Computed values

- gaseous Mn(O2CH)2, name: bis(formato)manganese: G0W0@ωB97X-D3(BJ)//ωB97X-D3(BJ) (remark: not checked against measurements) electron binding energy of occupied level 7, numbered downward from the highest with degenerate levels taken together 12.9 eV, electron binding energy of occupied level 8, numbered downward from the highest with degenerate levels taken together 13.4 eV, electron binding energy of occupied level 9, numbered downward from the highest with degenerate levels taken together 13.5 eV, electron binding energy of occupied level 10, numbered downward from the highest with degenerate levels taken together 13.6 eV, electron binding energy of occupied level 11, numbered downward from the highest with degenerate levels taken together 15.8 eV, electron binding energy of occupied level 12, numbered downward from the highest with degenerate levels taken together 16.5 eV
- gaseous Zr(OtBu)2, name: bis(tert-butoxo)zirconium: G0W0@ωB97X-D3(BJ)//ωB97X-D3(BJ) (remark: not checked against measurements; spin-contaminated) electron binding energy of occupied level 7, numbered downward from the highest with degenerate levels taken together 13.5 eV, electron binding energy of occupied level 8, numbered downward from the highest with degenerate levels taken together 14.1 eV, electron binding energy of occupied level 9, numbered downward from the highest with degenerate levels taken together 15.5 eV, electron binding energy of occupied level 10, numbered downward from the highest with degenerate levels taken together 15.9 eV, electron binding energy of occupied level 11, numbered downward from the highest with degenerate levels taken together 18.2 eV, electron binding energy of occupied level 12, numbered downward from the highest with degenerate levels taken together 18.5 eV